Computed values

Calculations on Na₂LiAg₃C₆ (R32) with LAK yield a threshold energy for strong absorption (10 per micrometer) of 3.174 eV, an optical reflectance for 589 nm light of 12.72 %, a refractive index at 589 nm of 2.108, an imaginary part of the refractive index at 589 nm of 0.000, a refractive index at 193 nm of 1.575 and an imaginary part of the refractive index at 193 nm of 0.864. With rev-vdW-DF2, we obtain for Zr2HfS2Se4 (P3m1) (+1.5% biaxial strain in the (0001) plane) a threshold energy for strong absorption (10 per micrometer) of 1.354 eV, an optical reflectance for 589 nm light of 43.62 %, a refractive index at 589 nm of 3.337, an imaginary part of the refractive index at 589 nm of 2.206, a refractive index at 193 nm of 1.660 and an imaginary part of the refractive index at 193 nm of 1.821. With TASK, we obtain for Sr4Zr3O10 (I4/mmm) a threshold energy for strong absorption (10 per micrometer) of 5.486 eV, an optical reflectance for 589 nm light of 9.622 %, a refractive index at 589 nm of 1.899, an imaginary part of the refractive index at 589 nm of 0.000, a refractive index at 193 nm of 2.508 and an imaginary part of the refractive index at 193 nm of 0.420. With rev-vdW-DF2, we obtain for SO3 (P-421c) a threshold energy for strong absorption (10 per micrometer) of 6.147 eV, an optical reflectance for 589 nm light of 7.718 %, a refractive index at 589 nm of 1.769, an imaginary part of the refractive index at 589 nm of 0.000, a refractive index at 193 nm of 2.425 and an imaginary part of the refractive index at 193 nm of 0.497. Calculations on SbN₉ (R3̄) (external pressure of 2 GPa) with MS1 yield a threshold energy for strong absorption (10 per micrometer) of 3.830 eV, an optical reflectance for 589 nm light of 16.50 %, a refractive index at 589 nm of 2.368, an imaginary part of the refractive index at 589 nm of 0.000, a refractive index at 193 nm of 1.815 and an imaginary part of the refractive index at 193 nm of 2.161. Calculations on Cd5MgSTe5 (Pmm2) with evGW0@r2SCAN yield a threshold energy for strong absorption (10 per micrometer) of 3.154 eV, an optical reflectance for 589 nm light of 22.34 %, a refractive index at 589 nm of 2.792, an imaginary part of the refractive index at 589 nm of 0.045, a refractive index at 193 nm of 1.857 and an imaginary part of the refractive index at 193 nm of 1.972. With HSE06, we obtain for MgMoN2 (P63/mmc) a threshold energy for strong absorption (10 per micrometer) of 2.645 eV, an optical reflectance for 589 nm light of 30.51 %, a refractive index at 589 nm of 3.468, an imaginary part of the refractive index at 589 nm of 0.001, a refractive index at 193 nm of 3.172 and an imaginary part of the refractive index at 193 nm of 1.596. With evGW@r2SCAN, we obtain for TlGaCl₆ (C2) a threshold energy for strong absorption (10 per micrometer) of 5.564 eV, an optical reflectance for 589 nm light of 8.699 %, a refractive index at 589 nm of 1.837, an imaginary part of the refractive index at 589 nm of 0.000, a refractive index at 193 nm of 2.028 and an imaginary part of the refractive index at 193 nm of 0.528. Calculations on Al₃BNP₃ (Cm) (under biaxial strain of -2% in the (010) plane) with HSE06 yield a threshold energy for strong absorption (10 per micrometer) of 3.136 eV, an optical reflectance for 589 nm light of 26.34 %, a refractive index at 589 nm of 3.107, an imaginary part of the refractive index at 589 nm of 0.065, a refractive index at 193 nm of 2.698 and an imaginary part of the refractive index at 193 nm of 2.811. Calculations on ordered W₀.₇₅Mo₀.₂₅O₃ (I4mm) with HSE06 yield a threshold energy for strong absorption (10 per micrometer) of 2.658 eV, an optical reflectance for 589 nm light of 17.84 %, a refractive index at 589 nm of 2.462, a refractive index at 193 nm of 2.086 and an imaginary part of the refractive index at 193 nm of 1.351. With SCAN+rVV10, we obtain for LaAlSe2 (Cm) (at 6 GPa) a threshold energy for strong absorption (10 per micrometer) of 1.287 eV, an optical reflectance for 589 nm light of 44.79 %, a refractive index at 589 nm of 4.142, an imaginary part of the refractive index at 589 nm of 1.889, a refractive index at 193 nm of 2.048 and an imaginary part of the refractive index at 193 nm of 2.205. Calculations on Sb₂TeO₆ (Cmce) with HSE06 yield a threshold energy for strong absorption (10 per micrometer) of 3.203 eV, an optical reflectance for 589 nm light of 18.53 %, a refractive index at 589 nm of 2.512, an imaginary part of the refractive index at 589 nm of 0.005, a refractive index at 193 nm of 2.462 and an imaginary part of the refractive index at 193 nm of 1.519.